Crystal, Space group, System, Theory, Remark, Isotropic ¹¹⁹Sn hyperfine coupling constant A_iso [MHz], Anisotropic part (A∥ − a)/2 of the ¹¹⁹Sn hyperfine interaction [MHz]
rutile SnO2, P42/mnm, "In on Sn's site, charge 0, spin 1/2, about Cs symmetry, nucleus: Sn with 6 O at 2.06 to 2.08 Å, 4.78 Å from the atom with the most spin, mean of 2 alike", DD-PBE0 on HSE06 geometries, the isotropic part lacks core polarization, 17.0, -0.87